{"compound": "HgCdTeSe", "space_group": "I212121", "system": "start: r²SCAN", "method": "G0W0 from r2SCAN", "least direct gap by G0W0 from r2SCAN [eV]": 0.55, "excess of the least direct gap over the band gap by G0W0 from r2SCAN [eV]": 0.00}
{"compound": "Bi2O3", "space_group": "P4/nmm", "system": "start: r²SCAN", "method": "G0W0 from r2SCAN", "least direct gap by G0W0 from r2SCAN [eV]": 1.53, "excess of the least direct gap over the band gap by G0W0 from r2SCAN [eV]": 0.51, "experiment": "Bi2O3 (β, tetragonal, P-421c): band gap = 2.58 eV"}
{"compound": "TaVO5", "space_group": "P4/n", "method": "G0W0 from r2SCAN", "least direct gap by G0W0 from r2SCAN [eV]": 3.82, "excess of the least direct gap over the band gap by G0W0 from r2SCAN [eV]": 0.11}
{"compound": "Li7Ag2As3", "space_group": "Cc", "system": "start: r²SCAN", "method": "G0W0 from r2SCAN", "least direct gap by G0W0 from r2SCAN [eV]": 1.39, "excess of the least direct gap over the band gap by G0W0 from r2SCAN [eV]": 0.00}
{"compound": "Li15Mg3N7", "space_group": "P3m1", "system": "start: r²SCAN", "method": "G0W0 from r2SCAN", "least direct gap by G0W0 from r2SCAN [eV]": 3.98, "excess of the least direct gap over the band gap by G0W0 from r2SCAN [eV]": 0.79}
{"compound": "orthorhombic InVO4", "method": "G0W0 from r2SCAN", "least direct gap by G0W0 from r2SCAN [eV]": 5.37, "excess of the least direct gap over the band gap by G0W0 from r2SCAN [eV]": 0.00}
{"compound": "Y2BeO4", "space_group": "Pnma", "system": "start: r²SCAN", "method": "G0W0 from r2SCAN", "least direct gap by G0W0 from r2SCAN [eV]": 6.52, "excess of the least direct gap over the band gap by G0W0 from r2SCAN [eV]": 0.00}
{"compound": "CaIr2P2", "space_group": "P3221", "system": "start: r²SCAN", "method": "G0W0 from r2SCAN", "least direct gap by G0W0 from r2SCAN [eV]": 0.57, "excess of the least direct gap over the band gap by G0W0 from r2SCAN [eV]": 0.00}